At the DFT-r2SCAN level, the bcc Mo(110) / 4 atomic planes of bcc Ta(110) / hcp Ru(0001) junction (layers named in order from the bottom, domain matching 5:5:6 in surface cells, strain within 2.6%, close-packed rows offset in azimuth by 0° then 19° relative to the preceding layer) (remark: an idealized interface) shows a Q_Bader/A of the lower Mo of -2.3 e/nm², a Bader net charge per nm² of interface, Ta of 7.2 e/nm² and a Bader charge per area on the upper Ru (positive = electron loss) of -4.9 e/nm².
According to rev-vdW-DF2//r²SCAN+rVV10, the reaction HF(g) → HF(surface, split or whole) on otherwise bare amorphous Al₂O₃ slab carrying 0.9 adsorbed HF per nm² (1.11 nm² supercell) (remark: not checked against measurements; a rebuilt layer, which a real surface needn't reach; one patch of a glass that a learned potential made) has an average ΔE of reaction over the coverage range from zero to the present coverage of -2.65 eV.
According to RPBE at r²SCAN's lattice, Si on C's site next to interstitial C in 4H-SiC (space group P63mc) (4H polytype, charge 0, C1 symmetry, local vibrational mode: the 3rd highest of 3, mostly of atoms other than the defect's C, in a phonon gap) (remark: its lab check passed, but had no case like this) has a mode frequency (harmonic) of 654 1/cm.
According to HSE06-D3(BJ)//r²SCAN+rVV10, the reaction O-H* + Ru(cymene)(chd) → O-Ru(chd)(cymene·H)* (Ru(cymene)(chd) = (1,3-cyclohexadiene)(p-cymene)ruthenium) on amorphous HfO2 with 6.7 OH per nm² (1.19 nm² cell) (remark: r2SCAN+rVV10 missed its lab check on barriers; a lower path may exist; one patch of a glass that a learned potential made) has an activation barrier from the adsorbed state of 1.97 eV and an apparent barrier (transition state vs. separated reactants) of 0.20 eV.
At the DFT-r2SCAN level, an O atom (bonded to 1 In, 1 Ga and 1 Zn; 2.81 Å from the defect) at an O vacancy holding one H (charge +1; as H on metal; the missing O was bonded to 2 In and 1 Zn; nearest metals In at 2.1 Å, In at 2.1 Å, Zn at 2.7 Å, Zn at 3.6 Å and Zn at 3.6 Å) in amorphous InGaZnO4 of low density (5.53 g/cm³) (remark: not checked against measurements; a learned potential made the glass; without the cell's charged background, about 0.2 eV higher per unit of positive charge; with the core hole its sign may differ) shows an initial-state O 1s core-level shift (CLS) from the mean O binding energy in the defect-free film of -0.01 eV and an initial-state contribution to the O 1s binding energy shift, referenced to the same atom with no defect present of 0.25 eV.
According to rev-vdW-DF2, an adatom of Ti on free-standing monolayer 2H-WS2 (remark: the same atoms are lower as another defect; such values missed their lab check) has a (0/1+) donor level above the valence band of 1.00 eV, a donor ionization energy (0/1+) of 0.87 eV, an absolute (+1/0) transition level (vacuum level = 0) of -4.93 eV, an acceptor ionization energy (1-/0) of 2.01 eV, a (1-/0) acceptor level below the conduction band of -0.15 eV and an absolute (0/-1) transition level (vacuum level = 0) of -3.92 eV.
According to transition-state theory on HSE06-D3(BJ)//r²SCAN+rVV10, MoCl5 adsorbed on a full inhibitor layer of benzotriazole (bound by benzotriazole + NH2* → C6H4N3* + NH3; 3.4 per nm²), less one molecule per cell, on non-crystalline Si₃N₄ with 4.3 surface NH₂ and 4.3 surface NH per square nanometer (surface cell area 1.16 nm²) (remark: not checked against measurements; one patch of a glass that a learned potential made; the slab has a lower form; with estimated vibrations) has an E_a(molecular desorption, 400 °C) in the Arrhenius rate law of 1.38 eV, a 250 °C rate constant for desorption as the intact molecule, as log10(k/s⁻¹) of 5.7, a 400 °C rate constant for desorption as the intact molecule, as log10(k/s⁻¹) of 8.7 and a 550 °C rate constant for desorption as the intact molecule, as log10(k/s⁻¹) of 10.6.
According to r²SCAN+rVV10//rev-vdW-DF2, the reaction RhO(MeCp)* → Rh(MeCp)* + O* on Rh(111) (remark: this method puts whole depositions too far uphill; the slab's lower magnetic state isn't used) has a Δ_rE for separately adsorbed species of -0.28 eV.
At the ωB97M-V/SMD//B3LYP-D4 level, the TS2 structure on the Si–O cleavage pathway of Si(OSiH₃)(OH)F-OSiH₃ (a molecular model of SiO₂) reacting with HF in water (3 further explicit waters, etchant at 1 mol/L, associative path; at this point: H transfer) shows a Wiberg bond index of the Si–O bond to the leaving group of 0.46, an IAO charge on the central Si atom of 1.97 e and an intrinsic atomic orbital (IAO) charge of the departing oxygen of -0.91 e.
According to ωB97X-D3(BJ), gaseous AlMe(hfac) (name: (hexafluoroacetylacetonato)(methyl)aluminium) has a ZPVE of 2.817 eV.
At the PBE0-D3(BJ)//ωB97X-D3(BJ) level, the gas-phase reaction Si(CH3)3(N(CH3)2) + SiCl(OSiH3)3 → SiCl(CH3)3 + Si(OSiH3)3(N(CH3)2) (second reactant: a molecular model of a chloride; surface modeled: silica) (remark: not checked against measurements; part of the path wasn't followed, so the barrier may be higher) shows a ΔH‡ (298 K, singlet path, vs. separated reactants) of 90.6 kJ mol⁻¹.
At the LAK level, F_O in an amorphous-SiO₂ stack between Mo(110) electrodes carrying 1.8×10¹⁴ additional O per cm² (3.2 Å from the electrode's outer plane at interface 1, in the amorphous SiO2, at a site bonded to 2 Mo + 1 Si, 8.9×10¹³ per cm²) (remark: one site in one model; the defect moves or rebonds away from this site; includes another atom's leaving its site) shows a Bader charge transfer from defect to electrode, in electrons gained by the electrode of -0.21 and a Q_Bader(F) of -0.90 e.
According to r²SCAN+rVV10, a short-circuited capacitor of tetragonal P4mm PbTiO₃(001) with Co-terminated CoAl(001) electrodes (17-cation-layer film, PbO termination, CsCl-structured CoAl strained to the film lattice, abrupt monodomain model, polarization pointing from the first layer to the last) (remark: not checked against measurements) has an out-of-plane polar shift between the cation and anion sublattices at cation layer 1 of 0.46 angstrom, an out-of-plane polar shift between the cation and anion sublattices at cation layer 2 of 0.26 angstrom, an out-of-plane polar shift between the cation and anion sublattices at cation layer 3 of 0.43 angstrom, an out-of-plane polar shift between the cation and anion sublattices at cation layer 4 of 0.30 angstrom, an out-of-plane polar shift between the cation and anion sublattices at cation layer 5 of 0.41 angstrom and an out-of-plane polar shift between the cation and anion sublattices at cation layer 6 of 0.31 angstrom.
According to PBEsol + harmonic transition-state theory on rescaled r²SCAN geometries and vibrations, an additional H atom in a-Ni₅₀Zr₅₀ (mean of per-cell values, not corrected for tunneling) (remark: the same calculation in r2SCAN missed its lab check on diffusion barriers; the glass itself settled at a site, which makes this unsure; for H in metallic glasses such barriers are mostly above the measured ones; a learned potential made the glass; may be off by several orders of magnitude) has a log₁₀ D (D in m²/s) at 25 °C of -17.9, a log₁₀ D (D in m²/s) at 100 °C of -15.6 and a log₁₀ D (D in m²/s) at 400 °C of -11.5.
According to LAK + Boltzmann transport with a constant relaxation time, ZrNi2Si2 (space group I4/mmm) (r2SCAN structure) (remark: the same calculation in r2SCAN missed its lab check on Hall coefficients for a constant mean free path) has a weak-field ordinary Hall coefficient at 295 K with the magnetic field along the a axis of 1.46 ×10⁻¹⁰ m³/C, a weak-field ordinary Hall constant at 295 K for a c-axis field (positive if hole-like) of 0.220 ×10⁻¹⁰ m³/C and a direction-averaged initial slope dρ_H/dB of the ordinary Hall resistivity at 295 K (negative if electron-like) of 1.04 ×10⁻¹⁰ m³/C.
According to r²SCAN + Boltzmann transport with a constant relaxation time, orthorhombic Rb₂Au₃Tl (space group Pmma) (r2SCAN-relaxed structure, a < b < c) (remark: this method missed its lab check on Hall coefficients for a constant mean free path; the mean Hall coefficient's sign depends on the scattering that is assumed; so anisotropic that a polycrystal's value can lie far from the mean) has a weak-field ordinary Hall coefficient at 295 K with the magnetic field along the a axis of -114 ×10⁻¹⁰ m³/C, a low-field Hall coefficient R_0 for H ∥ b at T = 295 K of 79.8 ×10⁻¹⁰ m³/C, a weak-field ordinary Hall constant at 295 K for a c-axis field (positive if hole-like) of 52.1 ×10⁻¹⁰ m³/C and a direction-averaged initial slope dρ_H/dB of the ordinary Hall resistivity at 295 K (negative if electron-like) of 5.92 ×10⁻¹⁰ m³/C.
According to optB88-vdW//rev-vdW-DF2, the Ru(CH₂CHCH₂)₂ + O → Ru(CH₂CHCH₂)(CH₂CCH₂) + OH reaction with all species adsorbed on Ru(0001) (remark: this method puts whole depositions too far uphill) has a Δ_rE for separately adsorbed species of 0.37 eV.
At the r²SCAN+SOC + Boltzmann transport with a constant mean free path level, Sr2Nb5O9 (space group P4/mmm) (r2SCAN structure) (remark: not checked against measurements) shows a relative resistivity change in a transverse magnetic field (orbital effect, averaged over three axes, B times mean free path of 100 T nm) of 0.74 %, a relative resistivity change in a transverse magnetic field (orbital effect, averaged over three axes, B times mean free path of 1000 T nm) of 48 %, a relative resistivity change from orbital motion in a longitudinal magnetic field, averaged over three axes at Bℓ = 100 T nm of 0.066 % and a relative resistivity change from orbital motion in a longitudinal magnetic field, averaged over three axes at Bℓ = 1000 T nm of 0.77 %.
At the PBEsol on r²SCAN geometries level, Ni migration by the vacancy mechanism in MoSi2 (space group I4/mmm) (on Si's site, paired with a vacancy of Si, rich limits set by the pure elements or spontaneous vacancies, ignoring other compounds) (remark: the same calculation in r2SCAN missed its lab check; may not be converged with the cell's size; diffusion in real samples may be far faster) shows a Q with thermal equilibrium vacancies (Mo-rich limit) of 2.53 eV and a Q with thermal equilibrium vacancies (Si-rich limit) of 3.44 eV.
According to RPBE//rev-vdW-DF2, the reaction Mo((CH3)3CN)2(N(CH3)2)2* → Mo((CH3)3CN)2(N(CH3)2)* + N(CH3)2* on Mo(110) precovered with 3.4 N(CH3)2 per nm² (supercell area of 1.75 nm²) (remark: the reactant is unbound in this method, so this means little) has an activation energy (E_a) relative to the adsorbed reactant state of 4.90 eV.
At the PBEsol on rescaled r²SCAN geometries level, a free-standing [110] NW (diameter 0.77 nm) of tetragonal TaP (space group I4₁md) (14-atom Ta₇P₇ repeat unit, axial transport at 300 K) (remark: not checked against measurements; partly reconstructed from the ideal cut) shows a ballistic conductance G_b of 2.47 G₀, a Sharvin conductance per unit cross section G_Sh/A of 0.413 ×10¹⁵ S/m², a ballistic conductance per area normalized to the bulk value of 7.62 and a σ/σ_bulk in the constant relaxation time approximation with τ = τ_bulk of 4.25.
According to r²SCAN+rVV10, the band of the symmetric Si-H stretch of SiH3 bonded to Si (2 modes per cell) at the reacting site after the step Si2H6(g) → SiH3* + SiH3* (at the two atoms of one dimer (bare Si and bare Si)) on otherwise H-covered Si0.5Ge0.5(001)-2×1 (2.5 nm² cell) (remark: not checked against measurements; this method's intensities are noisy on Si and Ge, and weak ones by twofold or more; the product may have lower forms) has an IR intensity per cell with the field normal to the surface of 37 km/mol.
At the RPBE//rev-vdW-DF2 level, the reaction SiHOC(CH3)(CHC(CH3)(O))* → SiOC(CH3)(CHC(CH3)(O))* + H* on Ni(111) (remark: not checked against measurements) shows a Δ_rE for separately adsorbed species of -0.10 eV.
According to HSE06-D3(BJ)//r²SCAN+rVV10, tetrakis(dimethylamido)hafnium adsorbed on a full inhibitor layer of acetic acid (bound by AcOH + OH* → C2H3O2* + H2O; 3.9 per nm²) on amorphous Ta2O5 with 4.7 OH per nm² (1.27 nm² cell) (remark: not checked against measurements; one patch of a glass that a learned potential made; the slab has a lower form) has an adsorption energy for molecular (undissociated) adsorption, negative if favourable of -1.19 eV.
According to r²SCAN+rVV10, CH₄ adsorbed on the bare (0001) facet of Ti (0.84 intact molecules per nm²) (remark: the slab's magnetism is unchecked; the slab's magnetism is probably much exaggerated) has a Φ(with adsorbate) − Φ(without adsorbate) of -0.14 eV and an adsorbate spin magnetic moment from Hirshfeld partitioning (absolute value) of 0.16 μ_B.
According to scalar-relativistic PBE0, the isolated neutral Ne–Br diatomic system (lowest electronic state found, relative to the separated-atom limit) (remark: not checked against measurements) has an E_int at R = 1.6 Å of 5.826 eV, an E_int at R = 1.8 Å of 2.795 eV, an E_int at R = 2 Å of 1.311 eV, an E_int at R = 2.2 Å of 0.602 eV, an E_int at R = 2.4 Å of 0.269 eV and an E_int at R = 2.6 Å of 0.114 eV.
At the PBEsol ΔSCF on r²SCAN+rVV10 geometries level, a Sn atom (in C4H12N2Sn; bonded to 2 N, and to 2 Cl of the surface) of reacted Sn(NMe2)4 (split into C4H12Cl2N2Sn (with Cl2 from the slab, with no bond to the surface) and 2 × C2H6N (on Si)) on Si(100)-(2×1), with one Cl on each dimer atom (coverage 0.85 per nm²) (remark: not checked against measurements; other products may be lower; less sure, as electrons probably drifted into a level that the hole pulls down) shows a core-level Sn 3d5/2 binding-energy shift (relative to Sn bonded to 4 N in gaseous Sn(NMe2)4) of 0.55 eV.
At the r²SCAN+rVV10 level, NH adsorbed on Ir(111), with a quarter layer of O in fcc hollows (2×2) (coverage 0.98 per nm², intact) shows a shortest N_ads–Ir_surf bond distance of 1.99 angstrom and a largest change in N–H bond distance upon adsorption of -0.022 angstrom.
According to DFT-PBEsol, a free-standing [110] NW (diameter 0.74 nm) of cubic Pt (space group Fm3̄m) (8 atoms/cell) has a broken-bond fraction of the ideal bulk-truncated structure (bulk bonds ≤ 3.32 Å) of 33 % and a fraction of undercoordinated atoms in the ideal bulk-cut structure of 88 %.
According to r²SCAN+rVV10, epitaxial Ti strained to the in-plane lattice of Ag(110) (3 ML film) has a workfunction of 3.40 eV, a d_min(first layer–Ag_sub) of 2.88 angstrom, an unsigned Hirshfeld spin moment per atom in the outermost layer of 0.18 μ_B and a d-band center of the top layer relative to the Fermi level of 1.10 eV.
According to RPBE on r²SCAN geometries, Ag on C's site in Ti2CN (space group I41/amd) (an ordered alloy) (remark: not checked against measurements) has a dissolution energy of Ag with bulk Ag and diamond as reference states of 6.13 eV.
At the r²SCAN+rVV10 level, AlCl₃ adsorbed on TiN(111) terminated by a NH monolayer that continues the N sublattice (1.08 intact molecules per nm²) (remark: an idealized termination; a bond of the surface opens) shows a Q_Bader(adsorbate), net of 0.02 e and a Φ(with adsorbate) − Φ(without adsorbate) of 2.45 eV.